Computed values

We ran HSE06 + transition-state theory with a kT/h prefactor on an unsaturated bond on a Ga atom bonded to three N atoms, close to the interface of SiO2 on the polar faces of Al0.25Ga0.75N (0.6 Å into the Al0.25Ga0.75N from interface 1, the metal face, (0001), of Al0.25Ga0.75N against SiO2, total charge 0, reaction: among the atoms of Ga• + HCl, a step that breaks Ga-Cl, Ga-H, Ga-O and Cl-H and forms Al-Cl and O-H) (remark: one path at one site in one model; a more direct path may be much lower; not checked against measurements) and found that its log10 of the zero-point-corrected reverse rate per second (at 125 °C) is 1.5 and its log10 of the zero-point-corrected reverse rate per second (at 400 °C) is 6.4. We ran hybrid DFT (HSE06) on the N_2O≡Si• dangling bond with added S, near the Si4O5N2/Si(001) interface (distance from interface 1 into the amorphous Si4O5N2: 4.1 Å) (remark: one site in one model; the site was built around H, so may be tight; a lower structure may be missing; the passivant also bonds to other atoms; not checked against measurements) and found that its binding energy (positive if bound) relative to a free S atom (charge -1 before and after) is 3.24 eV, its binding energy (positive if bound) relative to a free S atom (Fermi level at mid-gap of Si) is 2.49 eV and its binding energy (positive if bound) relative to a free S atom (Fermi level at the CBM of Si) is 3.06 eV. When the reaction Si-C + HCl → Si-Cl + H-C of one molecule with one Si-C bond in amorphous SiOC (9 at.% C, no H, modeled as Si42C10O64) (lowest among the bonds of this kind examined) is calculated with r2SCAN on r2SCAN+rVV10 geometries (remark: the same calculation in r2SCAN+rVV10 missed its lab check on reaction energies; the glass is a bond-switching model), the reaction energy (from the free gas and the empty glass, negative if favourable) is -1.60 eV. When acid hydrolysis of the Hf–N bond by aqueous H3O⁺ in the Hf(OH)3-NHHf(OH)3 cluster model of an oxidized hafnium nitride surface (3 extra explicit H2O, [etchant] = 1 M, hydrolysis pathway) is calculated with ωB97M-V/C-PCM//B3LYP-D4 (remark: this method missed its lab check; the change with temperature is unreliable; the vibrations don't confirm a saddle; the metal has fewer neighbors than in many solids, so may react far more easily than its film; the metal may hold too few waters; ωB97M-V's barriers on metals are below measured ones; forms with a further bridge, which can be much lower, were left out), the log10 of the Eyring rate per bond in s⁻¹ (80 °C, 1 mol/L of etchant) is 2.6 and the log10 of the Eyring rate per bond in s⁻¹ (160 °C, 1 mol/L of etchant) is 4.6. When a regular Si–O bond near the SiO2/Si0.5Ge0.5(001) interface, with the Si0.5Ge0.5 strained to Si (0.8 Å into the amorphous SiO2 from interface 1, total charge 0, reaction: Si-O + H2 → Si-H + H-O) is calculated with HISS + transition-state theory with a kT/h prefactor (remark: one path at one site in one model; not checked against measurements), the log10 of the zero-point-corrected forward rate per second (at 125 °C) is -28.6, the log10 of the zero-point-corrected forward rate per second (at 400 °C) is -11.4, the log10 of the zero-point-corrected reverse rate per second (at 125 °C) is 4.2 and the log10 of the zero-point-corrected reverse rate per second (at 400 °C) is 8.0. When polar orthorhombic ZrO2 (space group 29) with cation-site Ca at 6.25% and compensating O vacancies on 3.12% of the O sublattice (coherent with the (001) plane of the polar phase at 0% biaxial strain, in its own most stable orientation, one SQS supercell (Zr30Ca2O62)) is calculated with r2SCAN+rVV10 (remark: the best-oriented polar phase is strongly distorted), the effective coordination number of Ca is 6.9, the mean bond length of Ca is 2.374 Å, the effective coordination number of Zr is 6.6, the mean bond length of Zr is 2.144 Å, the effective coordination number of O is 3.4 and the mean bond length of O is 2.151 Å. We ran DFT (LDA) on a rutile cell of 16 TiO2 formula units in which 1 In and 1 V occupy Ti sites (lowest-energy arrangement identified, zero stress, space group Cm (No. 8), axes of the ideal rutile cell with a ≤ b) (remark: not checked against measurements; undoped rutile TiO2 comes out much too soft; includes local shifts around the defects) and found that its mean polar displacement of Ti along a is 0.009 Å, its mean polar displacement of Ti along b is 0.009 Å and its mean polar displacement of Ti along c is 0.047 Å. When an O atom (bonded to 2 Hf at 1.94 to 1.97 Å with an angle of 118°; 2.9 Å from the defect's centre; 6.2 Å into the amorphous HfO2 from the interface) at an O vacancy (charge 0; 5.5 Å into the amorphous HfO2 from the interface) in a stack of amorphous HfO2 on an amorphous In3GaZn2O8 substrate is calculated with hybrid DFT (HSE06) (remark: one small model of the interface), the intrinsic-atomic-orbital (IAO) charge of O (ground state) is -0.71 e. We ran optB88-vdW//rev-vdW-DF2 on Hf(MeCp)2(NH3) adsorbed on Hf/N-terminated HfN(100) (remark: the same calculation in rev-vdW-DF2 missed its lab check; some starts fell apart, so it may be short-lived) and found that its formation energy (against Hf(s), CH4(g), NH3(g) and H2(g)) is 9.74 eV. We ran harmonic transition-state theory on optB88-vdW//rev-vdW-DF2 on SiHCl3* → SiCl3* + H* on F-precovered, Si-terminated TaSi2(10-12) (15.7 F/nm²) (simulation cell of 1.53 nm² in the surface plane) (remark: the same calculation in rev-vdW-DF2 missed its lab check on clean surfaces' barriers; the surface itself rearranges; the layer rearranges into a lower form than its reference; the layer has a lower arrangement that the search missed; counts from the reactant's rearranged layer; the top may be too high, as its layer is in a higher form than the reactant's; the search may have missed a lower arrangement of the layer; may include a further rebuilding of the surface; may be too fast, as any rise to the separated fragments isn't counted) and found that its log10 of the forward rate constant in s⁻¹ (200 °C) is -8.2, its log10 of the forward rate constant in s⁻¹ (300 °C) is -4.6 and its log10 of the forward rate constant in s⁻¹ (400 °C) is -2.1. We ran RPBE on r2SCAN geometries on Mg_Ti in a-TiB2 (average over sites) (remark: not checked against measurements; a learned potential made the glass; other atoms move most in some hops; some hops end in hardly any well; sites were chosen for an easy hop of the host's atom) and found that its barrier to hop into a neighbouring Ti vacancy is 0.75 eV and its activation energy of the vacancy hop relative to Ti's own (barrier difference less binding) is -1.05 eV. When the band of the C-H stretch of CH3 bonded to N (the higher in wavenumber of 2 such; 2 modes per cell) at the reacting site before the step NMe2* + H* → HNMe2 (earlier: HNMe2 dissociates at a bond to H) on bare Mo(110) (1.1 nm² cell) is calculated with r2SCAN+rVV10 (remark: not checked against measurements), the infrared intensity (per cell, field normal to the surface) is 66 km/mol.